Compound, Space group, Case, Functional, Remark, Result
a-InGaZnO (In:Ga:Zn = 4:1:1), -, "Zn atom (bonded to 5 O at 1.92 to 2.28 Å), non-defective cell, melt-quench realization 4", LAK on r2SCAN geometries, such values missed their lab check; a learned potential made the glass, quadrupole coupling C_Q of ⁶⁷Zn -26.1 MHz
the aqueous cleavage of the Si-C bond of Si(OH)F2-CH2SiH3 (a cluster model of SiC or SiCO) by acid hydrolysis with H3O⁺, -, "3 further explicit waters, etchant at 1 mol/L, associative path", ωB97M-V/SMD//B3LYP-D4, "this method missed its lab check; probably too high, as the hydronium must stay beside the bond", electronic energy of the reactant complex relative to the separated reactants -32.4 kJ/mol; electronic energy of the first transition state relative to the separated reactants (Si-O forms) -12.3 kJ/mol; electronic energy of the second transition state relative to the separated reactants (Si-C breaks and 3 H transfers) 120.3 kJ/mol; electronic energy of the product complex relative to the separated reactants -96.6 kJ/mol
"OH- and NH-terminated β-Si3N4(0001) (6.0 OH/nm², 6.0 NH/nm²)", -, "Mo(C6H6)2 adsorbed, in-plane cell area 1.50 nm²", transition-state theory on ωB97M-V//r2SCAN+rVV10, not checked against measurements; a structure isn't fully relaxed; the slab has a lower form, Arrhenius activation energy of molecular desorption (250 °C) 0.66 eV; log10 of the rate constant of molecular desorption in s⁻¹ (150 °C) 8.7; log10 of the rate constant of molecular desorption in s⁻¹ (250 °C) 10.2; log10 of the rate constant of molecular desorption in s⁻¹ (350 °C) 11.2; log10 of the rate constant of molecular desorption in s⁻¹ (450 °C) 11.9
otherwise H-covered Si(001)-2×1, -, "reaction Si3H8(g) → Si2H5* + SiH3* (dissociative adsorption) at neighbouring atoms of two dimers in one row (bare Si and bare Si), 2.36 nm² cell", r2SCAN+rVV10, -, length of the new Si-Si bond in the product (shorter of two) 2.34 Å; length of the new Si-Si bond in the product (longer of two) 2.35 Å
[CrF2(OH)3(H2O)]²⁻(aq), -, "octahedral quartet, three unpaired electrons", ωB97M-V/SMD//B3LYP-D4 with no outer waters, -, HOMO energy -8.640 eV; LUMO energy (may be a diffuse state) 0.855 eV; continuum solvation energy -989.9 kJ/mol; dipole moment (about the center of mass) 8.45 D
"thermal ALD of Ni2Si on Ni-terminated δ-Ni2Si(100) (axes b < a < c) from Ni(CH2CHCH2)Cp, then SiHCl3, then H2", -, "doses: 10 Pa for 2 s then 100 Pa for 10 s then 100 Pa for 10 s, with 5 s purges", a mean-field microkinetic model on RPBE//rev-vdW-DF2 (worse than guessing on published processes), "this model missed its lab check; growth from the precursor alone may be false; the precursor already loosens a ligand as it lands; the model has no sink for the precursor's carbon, so any that stays limits growth; some by-products' volatility is assumed; etching; that may be false, as this functional puts deposition too far uphill; the amount may depend on the film's assumed reach; etching may be this functional's error", net Ni growth per cycle (400 °C) -10 atoms/nm²; net Si growth per cycle (400 °C) -5.0 atoms/nm²
alpha-quartz SiO2, -, "defect pair of a P-for-Si substitution and an O vacancy defect, charge 0, spin 1/2, about C1 symmetry, nucleus: O with 2 Si at 1.61 to 1.64 Å, 1.64 Å from the atom with the most spin, the lower in isotropic coupling's size of 2 such", r2SCAN on HSE06 geometries, -, quadrupole coupling eQVzz/h of ¹⁷O -5.34 MHz; net spin on the atom (in its Voronoi cell) 0.017 electrons
aqueous cleavage of the Ti-N bond of Ti(OOH)(OH)2-NHTi(OH)3 (a cluster model of titanium nitride in peroxide) by HO2⁻ (keeping its O-O bond), -, "with 3 extra explicit water molecules and 1 M etchant, route where the new group first attaches to the metal", ωB97M-V/SMD//B3LYP-D4, "this method missed its lab check; includes the metal's uptake of water; the metal may hold too few waters; forms with a further bridge, which can be much lower, were left out", "Gibbs energy of the reactant complex relative to the separated reactants (25 °C) -41.4 kJ/mol; Gibbs energy of the first intermediate relative to the separated reactants (with the bond whole and a new group other than water on the metal, 25 °C) -37.7 kJ/mol; Gibbs energy of the second transition state relative to the separated reactants (2 H transfers, 25 °C) -12.5 kJ/mol; Gibbs energy of the second intermediate relative to the separated reactants (with the bond whole and a new group other than water on the metal, 25 °C) -52.4 kJ/mol; Gibbs energy of the third transition state relative to the separated reactants (Ti-O forms and H transfer, 25 °C) -41.2 kJ/mol; Gibbs energy of the third intermediate relative to the separated reactants (with the bond whole and a new group other than water on the metal, 25 °C) -69.2 kJ/mol"
"Al2O3 (amorphous, 7.2 surface OH per nm²)", -, "N atom (bonded to 2 C and Al; one of 2 alike) of intact adsorbed Al(NMe2)3, at a coverage of 0.90/nm²", r2SCAN ΔSCF on r2SCAN+rVV10 geometries, "not checked against measurements; one small patch, and a learned potential made the glass; the surface is metastable, as it has a lower form; at best metastable, as a reacted form is lower; a bond of the surface opens", core-level N 1s binding-energy shift (relative to N bonded to 2 C and Al in gaseous Al(NMe2)3) -0.74 eV; initial-state part of the N 1s shift (relative to N bonded to 2 C and Al in gaseous Al(NMe2)3) -0.11 eV; final-state (screening) part of the N 1s shift (relative to N bonded to 2 C and Al in gaseous Al(NMe2)3) -0.63 eV
clean (010)-oriented β-Ga2O3 slab, -, "reaction GaCl3* + TMEDA(g) → GaCl3(TMEDA)* (TMEDA = tetramethylethylenediamine) at a top Ga atom (originally bonded to 3 O), 1.37 nm² slab cell", r2SCAN+rVV10, "not checked against measurements; a state may be metastable; the surface is metastable, as it has a lower form", reaction energy of the ligand's uptake -0.91 eV
cubic Ta, "Im-3m, No. 229", Cl diffusing interstitially, r2SCAN+rVV10 on rescaled r2SCAN geometries, not checked against measurements, migration barrier for diffusion in three dimensions (without zero-point energy) 1.11 eV; migration barrier for diffusion in three dimensions (with zero-point energy from r2SCAN) 1.10 eV
cubic AlIr, "Pm-3m, No. 221", "unsupported (110) film with a thickness of 1.06 nm, made, 5-atomic-layer slab, ordered N adsorption on the top side at a coverage of 7.9 × 10¹⁴ atoms/cm², conduction along [1-10] at 300 K", RPBE on rescaled r2SCAN geometries, not checked against measurements, ballistic conductance per width (Fermi level shifted by -0.2 eV) 7.36 G₀/nm; ballistic conductance per width (Fermi level shifted by -0.1 eV) 6.69 G₀/nm; ballistic conductance per width (Fermi level shifted by +0.1 eV) 5.01 G₀/nm; ballistic conductance per width (Fermi level shifted by +0.2 eV) 4.51 G₀/nm